Simulation summary

reaction Ni(Me-amd)2* → Ni(Me-amd)* + Me-amd* on Al/Ni-terminated NiAl(110) precovered with 4.9 CN per nm², 1.64 nm² cell, Me-amd: N,N'-dimethylacetamidinate by harmonic transition-state theory on RPBE//rev-vdW-DF2 (remark: the saddle has no imaginary mode on a rigid slab; the barrier may be too low, as DFT didn't follow the whole path) -> base-10 logarithm of the forward reaction rate constant in s⁻¹ at 200 °C 6.6, base-10 logarithm of the forward reaction rate constant in s⁻¹ at 300 °C 7.7, base-10 logarithm of the forward reaction rate constant in s⁻¹ at 400 °C 8.5, log10 γ (reaction probability per gas-phase collision with the surface, no blocking by the layer, 300 °C) -9.9
reaction Al(hfac)I* → Al(hfac)* + I* on Al/Cu-terminated η2-CuAl(001) (axes b < c < a), hfac: hexafluoroacetylacetonate by harmonic transition-state theory on optB88-vdW//rev-vdW-DF2 (remark: the same calculation in rev-vdW-DF2 missed its lab check on barriers) -> base-10 logarithm of the forward reaction rate constant in s⁻¹ at 200 °C 8.1, base-10 logarithm of the forward reaction rate constant in s⁻¹ at 300 °C 8.9, base-10 logarithm of the forward reaction rate constant in s⁻¹ at 400 °C 9.4, 300 °C reverse rate constant per site at unit coverages, log10(k/s⁻¹) 10.9
the reaction TaBr5* → TaBr4* + Br* on Al-terminated Al3Ta(110) precovered with 5.0 C2H5 per nm², 1.4 nm² cell by harmonic transition-state theory on rev-vdW-DF2 (remark: this method missed its lab check on clean surfaces' barriers; the layer rearranges into a higher form than its reference, and a lower one may exist; may be too fast, as any rise to the separated fragments isn't counted) -> base-10 logarithm of the forward reaction rate constant in s⁻¹ at 200 °C 5.7, base-10 logarithm of the forward reaction rate constant in s⁻¹ at 300 °C 7.0, base-10 logarithm of the forward reaction rate constant in s⁻¹ at 400 °C 7.9, log10 γ (reaction probability per gas-phase collision with the surface, no blocking by the layer, 300 °C) -6.4
the reaction RuCl2(CO)3* → RuCl(CO)3* + Cl* on Ru(0001) precovered with 23.6 B per nm², 1.02 nm² cell by harmonic transition-state theory on r2SCAN+rVV10//rev-vdW-DF2 (remark: the same calculation in rev-vdW-DF2 missed its lab check on clean surfaces' barriers; the surface itself rearranges; the layer has a lower arrangement that the search missed; the saddle has no imaginary mode on a rigid slab; the search may have missed a lower arrangement of the layer; may be too fast, as any rise to the separated fragments isn't counted; further bonds break past the saddle) -> base-10 logarithm of the forward reaction rate constant in s⁻¹ at 200 °C 9.7, base-10 logarithm of the forward reaction rate constant in s⁻¹ at 300 °C 10.3, base-10 logarithm of the forward reaction rate constant in s⁻¹ at 400 °C 10.7
reaction Cu(dmap)2* → Cu(CH3N(CH3)CH2CH(CH2)O)(dmap)* + H* on Al-terminated θ-CuAl2(001) precovered with 2.7 CH3CH(CH2)CH3 per nm², 1.83 nm² cell, dmap: 1-dimethylamino-2-propoxide by harmonic transition-state theory on RPBE//rev-vdW-DF2 (remark: the surface itself rearranges; the layer rearranges into a higher form than its reference, and a lower one may exist; the search may have missed a lower arrangement of the layer; may be too fast, as any rise to the separated fragments isn't counted) -> base-10 logarithm of the forward reaction rate constant in s⁻¹ at 200 °C -4.0, base-10 logarithm of the forward reaction rate constant in s⁻¹ at 300 °C -1.1, base-10 logarithm of the forward reaction rate constant in s⁻¹ at 400 °C 1.0
CH3C(C)O(a) → CH3CO(a) + C(a) on the platinum (111) surface by harmonic transition-state theory on RPBE//rev-vdW-DF2 -> base-10 logarithm of the forward reaction rate constant in s⁻¹ at 200 °C -0.1, base-10 logarithm of the forward reaction rate constant in s⁻¹ at 300 °C 2.2, base-10 logarithm of the forward reaction rate constant in s⁻¹ at 400 °C 3.7, 300 °C reverse rate constant per site at unit coverages, log10(k/s⁻¹) 5.5
decomposition of adsorbed SiHN(C(CH3)(NCH3))(CH3) to adsorbed N,N'-dimethylacetamidinate and adsorbed SiH over the Co/Si-terminated (110) surface of CoSi2, Me-amd: N,N'-dimethylacetamidinate by harmonic transition-state theory on r2SCAN+rVV10//rev-vdW-DF2 (remark: the same calculation in rev-vdW-DF2 missed its lab check on barriers; the barrier may be too low, as DFT didn't follow the whole path; an earlier saddle may be higher) -> base-10 logarithm of the forward reaction rate constant in s⁻¹ at 200 °C 10.1, base-10 logarithm of the forward reaction rate constant in s⁻¹ at 300 °C 10.7, base-10 logarithm of the forward reaction rate constant in s⁻¹ at 400 °C 11.1, 300 °C reverse rate constant per site at unit coverages, log10(k/s⁻¹) 2.7
reaction Ir(MeCp)(chd)* + O* → Ir(MeCp)* + cyclo[CH(O)CHCH2CH2CHCH]* on Ir(100), chd: 1,3-cyclohexadiene by harmonic transition-state theory on RPBE//rev-vdW-DF2 (remark: an adsorbate's ring lies on the surface, and has nearly left its metal; the path may rise further; the barrier may be far too high, as the path may not begin at the reactant's lowest pose; only an estimate, as no saddle converged) -> log₁₀(k1/s⁻¹), forward step, per site with θ = 1 for each adsorbed reactant, T = 200 °C -3.3, log₁₀(k1/s⁻¹), forward step, per site with θ = 1 for each adsorbed reactant, T = 300 °C -0.5, log₁₀(k1/s⁻¹), forward step, per site with θ = 1 for each adsorbed reactant, T = 400 °C 1.5
Cl-transfer step from adsorbed BHCl to the Rh(100) surface, BHCl* → BH* + Cl* by harmonic transition-state theory on RPBE//rev-vdW-DF2 -> base-10 logarithm of the forward reaction rate constant in s⁻¹ at 200 °C 12.4, base-10 logarithm of the forward reaction rate constant in s⁻¹ at 300 °C 12.5, base-10 logarithm of the forward reaction rate constant in s⁻¹ at 400 °C 12.5, 300 °C reverse rate constant per site at unit coverages, log10(k/s⁻¹) 1.8
the reaction WCl6* → WCl5* + Cl* on Si-terminated tetragonal WSi2(112) precovered with 4.8 CH3 per nm², 1.24 nm² cell by harmonic transition-state theory on optB88-vdW//rev-vdW-DF2 (remark: the same calculation in rev-vdW-DF2 missed its lab check on clean surfaces' barriers; includes a transfer of charge that depends on the cell, and is probably overstated; the barrier may be too high, as the path starts above the reactants' lowest state; the layer rearranges into a higher form than its reference, and a lower one may exist) -> base-10 logarithm of the forward reaction rate constant in s⁻¹ at 200 °C 5.9, base-10 logarithm of the forward reaction rate constant in s⁻¹ at 300 °C 7.1, base-10 logarithm of the forward reaction rate constant in s⁻¹ at 400 °C 7.9
the reaction AlH3(N(CH3)3)* → AlH3* + N(CH3)3* on Al-terminated Al3Ti(110) precovered with 17.1 Al per nm², 1.4 nm² cell by harmonic transition-state theory on RPBE//rev-vdW-DF2 (remark: may be too fast, as any rise to the separated fragments isn't counted) -> base-10 logarithm of the forward reaction rate constant in s⁻¹ at 200 °C 6.0, base-10 logarithm of the forward reaction rate constant in s⁻¹ at 300 °C 7.3, base-10 logarithm of the forward reaction rate constant in s⁻¹ at 400 °C 8.2, log10 γ at 300 °C, γ = reaction probability per gas-surface collision -9.4
Si3H8* + Br* → SiH3SiH2SiH2* + HBr* on Mo3Si(110) (Si termination, precovered with 7.4 Br per nm²), surface cell area 1.35 nm² by harmonic transition-state theory on RPBE//rev-vdW-DF2 (remark: it may split as it lands; the barrier may be too high, as the path starts above the reactants' lowest state; the layer rearranges into a higher form than its reference, and a lower one may exist) -> log₁₀(k1/s⁻¹), forward step, per site with θ = 1 for each adsorbed reactant, T = 200 °C -22.2, log₁₀(k1/s⁻¹), forward step, per site with θ = 1 for each adsorbed reactant, T = 300 °C -16.5, log₁₀(k1/s⁻¹), forward step, per site with θ = 1 for each adsorbed reactant, T = 400 °C -12.5